cubic CuRuScZr [F$\bar{4}$3m] / mBEEF / volume 17.0 Å³/atom
cubic RhSnZr$_{6}$ [Pm$\bar{3}$] / SG4 / volume 20.4 Å³/atom
Hf2V3Pt [R-3m], -0.75% uniaxial strain along [0001] / HSEsol+SOC / volume 15.7 Å³/atom
rhombohedral PdPt$_{4}$ [R$\bar{3}$m] / HSE06 / volume 15.1 Å³/atom
rock-salt strontium telluride / r²SCAN / volume 37.8 Å³/atom
monoclinic AsBrS [P2$_{1}$/m] / r2SCAN+D3(BJ) / volume 25.5 Å³/atom
Ta3WAs4 [C2] / r²SCAN / volume 17.0 Å³/atom
trigonal La$_{3}$LuO$_{6}$ [P3m1], under 10 GPa / r²SCAN / volume 14.5 Å³/atom
Al3PAsSb [P3m1] / r²SCAN / volume 24.1 Å³/atom
tetragonal MgS$_{3}$Zn$_{2}$ [I$\bar{4}$m2] / r²SCAN / volume 20.5 Å³/atom
monoclinic ordered HfS$_{1.5}$Se$_{0.5}$ [Pm], ε$_{biax}$ = -1.5% in the (100) plane / rVV10 / volume 23.0 Å³/atom
TaVIr2O8 [Immm] / HISS / volume 10.6 Å³/atom